Simulation summary

formula, symmetry, system, method, remark, result
CuAu-I ordered In0.5Ga0.5As(001) slab, "P-4m2, No. 115", "terminated by half a layer of Ga, with As beneath", r2SCAN+rVV10, -, surface energy 0.90 J/m²
Sb2Se3, "C2/m, No. 12", "antisite Se on the Sb sublattice (SeSb), 4i, frac. coords. 0.11 0 0.45, growth conditions minimizing the defect's E_form", r2SCAN+rVV10 with HSE06 band edges, further charges may be stable, formation energy with Fermi level at valence band top (charge +1) 0.66 eV; formation energy with Fermi level at valence band top (charge 0) 1.05 eV; formation energy with Fermi level at valence band top (charge -1) 1.25 eV
ScPt0.5Co0.5Si, "Pnma, No. 62", randomly mixed alloy, r2SCAN, -, volume 15.6 Å³ per atom
stannite-type CuZn2GaSe4, -, -, r2SCAN, -, formation energy -0.71 eV per atom
ordered Ga0.5Al0.5P, "R3m, No. 160", "C-on-P substitution (CP), 3a site at (0, 0, 0.12)", HSE06, -, transition level above valence band (0/-1) 0.07 eV; transition level below conduction band (0/-1) 2.19 eV
Ta5VC6, "C2/m, No. 12", -, r2SCAN, -, states at Fermi level with spin-orbit coupling 0.30 per eV per atom; cohesive energy with spin-orbit coupling 7.97 eV/atom
CaMg2Sb2, P-3m1, "(10-12) surface, ending in Sb over Mg, from the bulk band edges", HSE06, -, electron affinity 3.21 eV
ZnInAsTe, R3m, "As vacancy, in the growth that favours it most", r2SCAN+rVV10 with HSE06 band edges, further charges may be stable, formation energy with Fermi level in mid gap 2.01 eV